First-principles data

PBEsol on HSE06 geometries predicts that Pt on Al's site in α-Al2O3 (R-3c) (charge +2, spin 1/2, about C1 symmetry, nucleus: O with 3 Al at 1.92 to 2.11 Å and 1 Pt at 1.95 Å, 1.95 Å from the atom with the most spin) has an isotropic ¹⁷O hyperfine coupling a of -1.30 MHz, an axial ¹⁷O hyperfine coupling b (A∥ = a + 2b) of -8.53 MHz, a quadrupole coupling eQVzz/h of ¹⁷O of -5.37 MHz and a net spin on the atom (in its Voronoi cell) of 0.048 electrons.
HSE06 predicts that a Rh-on-Hf substitution (RhHf) in monoclinic HfO2 (charge 0, spin 1/2, about C1 symmetry, nucleus: O with 3 Hf at 2.15 to 2.30 Å and 1 Rh at 2.17 Å, 2.17 Å from the atom with the most spin) has an isotropic ¹⁷O hyperfine coupling a of -5.71 MHz, an axial ¹⁷O hyperfine coupling b (A∥ = a + 2b) of -2.36 MHz, a quadrupole coupling eQVzz/h of ¹⁷O of -3.74 MHz, a field-gradient asymmetry η of 0.21, a net spin on the atom (in its Voronoi cell) of 0.009 electrons and a net s spin on the atom (in its PAW sphere) of 0.001 electrons.
HSE06 predicts that Au on Zr's site in monoclinic ZrO2 (P21/c) (charge -2, spin 1/2, about C1 symmetry, nucleus: O with 1 Au at 2.09 Å and 3 Zr at 2.09 to 2.24 Å, 2.09 Å from the atom with the most spin) has an isotropic ¹⁷O hyperfine coupling a of -49.5 MHz, an axial ¹⁷O hyperfine coupling b (A∥ = a + 2b) of -12.6 MHz, a quadrupole coupling eQVzz/h of ¹⁷O of -2.83 MHz, a field-gradient asymmetry η of 0.14, a net spin on the atom (in its Voronoi cell) of 0.075 electrons and a net s spin on the atom (in its PAW sphere) of 0.006 electrons.
r2SCAN on HSE06 geometries predicts that an Al-on-Si substitution next to H in an interstitial position (Al(Si)–H(i)) in zircon-type HfO4Si (charge +1, spin 1/2, about C1 symmetry, nucleus: O with 1 Si at 1.64 Å and 2 Hf at 2.17 to 2.31 Å, 2.77 Å from the atom with the most spin) (remark: in a test radical the isotropic part was over 25% off the all-electron value) has an isotropic ¹⁷O hyperfine coupling a of -5.85 MHz and an axial ¹⁷O hyperfine coupling b (A∥ = a + 2b) of -5.88 MHz.
DD-PBE0 on HSE06 geometries gives a Cr-on-Ge substitution (CrGe) in argutite (GeO2) (charge -1, spin 3/2, about D2h symmetry, nucleus: O with 3 Ge at 1.87 to 1.92 Å, 3.94 Å from the atom with the most spin, mean of 8 alike) an isotropic ¹⁷O hyperfine coupling a of -0.37 MHz, an axial ¹⁷O hyperfine coupling b (A∥ = a + 2b) of -0.20 MHz, a quadrupole coupling eQVzz/h of ¹⁷O of 7.98 MHz and a net spin on the atom (in its Voronoi cell) of 0.001 electrons.
DD-PBE0 on HSE06 geometries predicts that a S-on-O substitution next to a Zr-on-Si substitution (SO–ZrSi) in low quartz (O2Si) (charge +3, spin 1/2, about C1 symmetry, nucleus: O with 2 Si at 1.62 to 1.63 Å, 2.77 Å from the atom with the most spin) has an isotropic ¹⁷O hyperfine coupling a of -20.3 MHz, an axial ¹⁷O hyperfine coupling b (A∥ = a + 2b) of -5.38 MHz, a quadrupole coupling eQVzz/h of ¹⁷O of -5.42 MHz and a net spin on the atom (in its Voronoi cell) of 0.035 electrons.
r2SCAN on HSE06 geometries predicts that C on O's site next to Y on Zr's site in HfZrO4 (Pc) (polar orthorhombic phase, Hf and Zr in alternate (001) planes, charge +2, spin 1/2, on the O site with 2 Hf and 2 Zr at a mean 2.19 Å, about C1 symmetry, nucleus: O with 1 C at 1.38 Å, 2 Zr at 2.16 to 2.50 Å and 1 Hf at 2.30 Å, 1.38 Å from the atom with the most spin) (remark: in a test radical the isotropic part was over 25% off the all-electron value) has an isotropic ¹⁷O hyperfine coupling a of -18.6 MHz and an axial ¹⁷O hyperfine coupling b (A∥ = a + 2b) of -15.0 MHz.
DD-PBE0 on HSE06 geometries gives a F-on-O substitution next to a Ge-on-La substitution (FO–GeLa) in A-La2O3 (charge -1, spin 1/2, on the O site with 4 La at a mean 2.39 Å, about C1 symmetry, nucleus: O with 3 La at 2.25 to 2.34 Å, 2.65 Å from the atom with the most spin) (remark: this charge is never the stable one) an isotropic ¹⁷O hyperfine coupling a of -9.39 MHz, an axial ¹⁷O hyperfine coupling b (A∥ = a + 2b) of -6.12 MHz, a quadrupole coupling eQVzz/h of ¹⁷O of -1.31 MHz and a net spin on the atom (in its Voronoi cell) of 0.052 electrons.
PBEsol on HSE06 geometries predicts that a Fe-on-Ga substitution next to a Hf-on-Ga substitution (FeGa–HfGa) in beta-Ga2O3 (charge +1, spin 5/2, on the Ga site with 6 O at a mean 2.00 Å and the Ga site with 6 O at a mean 2.00 Å, about C1 symmetry, nucleus: O with 1 Ga at 1.85 Å, 1 Fe at 2.01 Å and 1 Hf at 2.01 Å, 2.01 Å from the atom with the most spin) has an isotropic ¹⁷O hyperfine coupling a of -12.1 MHz, an axial ¹⁷O hyperfine coupling b (A∥ = a + 2b) of -1.90 MHz, a quadrupole coupling eQVzz/h of ¹⁷O of -3.62 MHz and a net spin on the atom (in its Voronoi cell) of 0.131 electrons.
PBEsol on HSE06 geometries predicts that a Sn-on-Y substitution (SnY) in cubic O3Y2 (charge -2, spin 1/2, on the Y site with 6 O at a mean 2.28 Å, about C3 symmetry, nucleus: O with 4 Y at 2.25 to 2.32 Å, 5.57 Å from the atom with the most spin, mean of 3 alike) (remark: this charge is never the stable one) has an isotropic ¹⁷O hyperfine coupling a of -2.55 MHz, an axial ¹⁷O hyperfine coupling b (A∥ = a + 2b) of -0.48 MHz, a quadrupole coupling eQVzz/h of ¹⁷O of -0.90 MHz and a net spin on the atom (in its Voronoi cell) of 0.004 electrons.
DD-PBE0 on HSE06 geometries gives a Cr-on-In substitution (CrIn) in bixbyite In2O3 (charge +2, spin 1/2, on the In site with 6 O at a mean 2.19 Å, about C2 symmetry, nucleus: O with 1 Cr at 1.73 Å and 2 In at 2.38 to 2.49 Å, 1.73 Å from the atom with the most spin, mean of 2 alike) an isotropic ¹⁷O hyperfine coupling a of 6.87 MHz, an axial ¹⁷O hyperfine coupling b (A∥ = a + 2b) of -7.91 MHz, a quadrupole coupling eQVzz/h of ¹⁷O of -3.30 MHz and a net spin on the atom (in its Voronoi cell) of -0.087 electrons.
r2SCAN on HSE06 geometries predicts that a missing O atom next to a missing O atom (VO–VO) in zircon (O4SiZr) (charge -1, spin 1/2, about C2 symmetry, nucleus: O with 1 Si at 1.62 Å and 2 Zr at 2.12 to 2.32 Å, 2.32 Å from the atom with the most spin, mean of 2 alike) (remark: this charge is never the stable one; in a test radical the isotropic part was over 25% off the all-electron value) has an isotropic ¹⁷O hyperfine coupling a of -3.65 MHz and an axial ¹⁷O hyperfine coupling b (A∥ = a + 2b) of -1.34 MHz.